Computed values

Task: estimate the r2SCAN+rVV10 result for rock-salt strontium monosulfide(110) surface [#225] (top layer a half layer of SrS, then SrS, from the bulk band edges).
Answer: ionization energy 4.89 eV

Task: estimate the DFT-r2SCAN result for a random alloy of Al0.75Y0.25B2 [#191].
Answer: formation energy -0.14 eV per atom

Q: What does r2SCAN+U give for double perovskite barium nickel tungstate(110) surface (top layer 2 O, then Ba2NiWO2, from the bulk band edges)?
A: The electron affinity is 2.78 eV.

Q: What does r2SCAN+rVV10 give for GaRhF6 [C2/m]?
A: The layer thickness between outermost nuclei is 2.49 Å, the layer spacing in the crystal is 4.10 Å and the shortest contact between layers is 2.86 Å.

Q: What does r2SCAN+rVV10 give for dilute Sr replacing Sn (SrSn) in romarchite (tin(II) oxide)?
A: The heat of solution at saturation is 0.90 eV and the change of volume is 5.1 Å³ per solute atom.

When BaSnO3 (Pm-3m) is measured, the ionisation energy is 7.01 eV.
Task: estimate the DFT-HSE06 result for cubic perovskite barium metastannate(210) surface (top layer a half layer of BaO, then SnO2, from the bulk band edges).
Answer: ionization energy 5.92 eV

Task: estimate the DFT-HSE06 result for the Sn-Ga pair (SnSi–GaSi) in Si (elemental silicon).
Answer: binding energy (positive if they attract) (Fermi level at mid-gap) -0.03 eV, binding energy (positive if they attract) (Fermi level at the conduction band's bottom) -0.03 eV and binding energy (positive if they attract) (between neutral defects) 0.17 eV

Task: estimate the r2SCAN with HSE06 band edges result for S vacancy in SrCuScS3 [Cmcm] (site 8f at 0 0.37 0.56, in the growth that favours it most) (remark: further charges may be stable).
Answer: formation energy with Fermi level in mid gap 2.25 eV

Q: What does r2SCAN+U give for Co2O8P2Sr(001) surface [#2] (top layer O, then Co)?
A: The outer atoms move out from slab middle (O) is -0.09 Å.

Q: What does DFT-r2SCAN give for Hg2S3Zn(010) surface [#36] (top layer S, then Hg2ZnS2)?
A: The outer atoms move out from slab middle (S) is 0.10 Å.

Task: estimate the r2SCAN with HSE06 band edges result for a Na monovacancy (VNa) in CdN8Na4U3 [#166] (reduced coordinates (0.5, 0, 0), position 9e).
Answer: unpaired electrons (charge +3) 0.00, unpaired electrons (charge +2) 1, unpaired electrons (charge +1) 0.00 and unpaired electrons (charge -1) 0.00

Q: What does DFT-r2SCAN give for the (001) surface of TiNb4 [Fmmm] (ending in Ti over Nb)?
A: The work function is 4.22 eV.

Q: What does DFT-r2SCAN give for the (001) surface of Ir2S3 [Pbcn] (ending in half a plane of S over S and Ir, from the bulk band edges)?
A: The ionization energy is 6.03 eV.

Task: estimate the r2SCAN with HSE06 band edges result for Bi replacing Si (BiSi) in β-trisilicon tetranitride.
Answer: zero phonon line (electron capture at charge 0) 3.86 eV, relaxation energy (electron capture at charge 0) 0.92 eV, mean phonon energy (electron capture at charge 0) 96 meV, lower bound on the Huang Rhys factor (electron capture at charge 0) 9.6, classical barrier to nonradiative capture (electron capture at charge 0) 2.35 eV and emission peak if radiative (electron capture at charge 0) 2.94 eV

Q: What does r2SCAN+rVV10 with HSE06 band edges give for O on As's site in CuAu-I ordered InGaAs2 [P-4m2] (in the growth that favours it most)?
A: The formation energy with Fermi level at valence band top (charge +1) is 1.64 eV, the formation energy with Fermi level at valence band top (charge 0) is 2.25 eV and the formation energy with Fermi level at valence band top (charge -1) is 2.65 eV.

Q: What does DFT-HSE06 give for the Fe interstitial (Fe_i) in corundum (aluminum(III) oxide)?
A: The zero phonon line (electron capture at charge +3) is 6.33 eV, the relaxation energy (electron capture at charge +3) is 1.22 eV, the mean phonon energy (electron capture at charge +3) is 92 meV, the lower bound on the Huang Rhys factor (electron capture at charge +3) is 13.2, the classical barrier to nonradiative capture (electron capture at charge +3) is 5.37 eV and the emission peak if radiative (electron capture at charge +3) is 5.11 eV.

Q: What does DFT-r2SCAN give for a random alloy of BaSi0.25Ge0.75O3 [#19]?
A: The volume is 16.8 Å³ per atom.

Q: What does DFT-r2SCAN give for the (100) surface of Bi2Al4O9 [Pbam] (ending in Bi over AlO2)?
A: The surface energy is 1.20 J/m².

Q: What does r2SCAN with HSE06 band edges give for Cl on S's site in Ag3AsS4 [Pmn21] (site 4b at 0.23 0.66 0.58, in the growth that favours it most)?
A: The formation energy with Fermi level in mid gap is 0.93 eV.

Q: What does DFT-HSE06 give for Co replacing Ga (CoGa) in monoclinic gallium sesquioxide (4i Wyckoff site with reduced coordinates (0.34, 0, 0.19)) (remark: further charges may be stable)?
A: The zero phonon line (electron capture at charge +1) is 3.37 eV, the relaxation energy (electron capture at charge +1) is 0.70 eV, the mean phonon energy (electron capture at charge +1) is 81 meV, the lower bound on the Huang Rhys factor (electron capture at charge +1) is 8.7, the classical barrier to nonradiative capture (electron capture at charge +1) is 2.54 eV and the emission peak if radiative (electron capture at charge +1) is 2.67 eV.

Q: What does DFT-HSE06 give for Cl diffusing interstitially in tetragonal strontium titanium trioxide (q=-1) (remark: this method missed its lab check)?
A: The migration barrier (in all three dimensions) is 1.54 eV.

Task: estimate the r2SCAN+rVV10 result for the (101) face of GeTe2 (germanium ditelluride) [#122] (top layer a half layer of Te, then Te and Ge).
Answer: surface energy 0.41 J/m²

Task: estimate the r2SCAN+rVV10 result for Ge3La8Se5 [#166].
Answer: volume 29.3 Å³ per atom

Task: estimate the r2SCAN+U+rVV10 result for F2MoO [#71].
Answer: formation energy -2.41 eV per atom

Q: What does DFT-HSE06 give for MnNaO4Rb2(010) surface [#11] (top layer O, then Rb2NaMnO2, from the bulk band edges)?
A: The electron affinity is 2.17 eV.

Task: estimate the DFT-r2SCAN result for ordered Mg0.5Zn0.5Se0.5S0.5(11-20) surface [#160] (top layer MgZnSeS, then MgZnSeS, from the bulk band edges).
Answer: ionization energy 6.09 eV

Task: estimate the r2SCAN with HSE06 band edges result for O on Cl's site in Ca2VO4Cl [Pbcm] (in the growth that favours it most).
Answer: formation energy with Fermi level in mid gap 1.66 eV

Q: What does DFT-r2SCAN give for Ba3Ga2N4(111) surface [#52] (top layer Ga, then Ba, from the bulk band edges)?
A: The electron affinity is -0.01 eV.

Task: estimate the r2SCAN with HSE06 band edges result for Pm on Zn's site in α-Zn2V2O7 [C2/c] (remark: further charges may be stable).
Answer: unpaired electrons outside 4f shells (charge +1) 0.00 and unpaired electrons outside 4f shells (charge 0) 1

Task: estimate the r2SCAN with HSE06 band edges result for a N monovacancy (VN) in ordered In0.5Al0.5N [#26] (2a (0, 0.19, 0.59)) (remark: further charges may be stable).
Answer: emission width at 300 K (electron capture at charge +2) 0.51 eV

Q: What does DFT-r2SCAN give for a dilute Cu solute in tetragonal pentavanadium trisilicide (remark: it replaces Si)?
A: The heat of solution at saturation is 0.49 eV and the change of volume is 0.5 Å³ per solute atom.

Q: What does DFT-r2SCAN give for the (20-1) surface of Zr5Mo [C2/m] (ending in half a plane of Zr over Zr and Zr)?
A: The surface energy is 1.76 J/m².